compound; symmetry; case; functional; remark; change in formation energy per unit tensile biaxial strain in the (001) plane for charge state +2 with the Fermi level at the valence band maximum [meV/%]; dE^f/dε under [100] uniaxial tension, charge state +2, E_F = E_V [meV/%]
beta-Ga2O3; C2/m; Fe on Ga's site next to Ge on Ga's site, in its lowest form at each charge; DD-r²SCAN; "the pair may not be bound; the supercell may bias an open shell's anisotropy; not checked against measurements"; 48; 35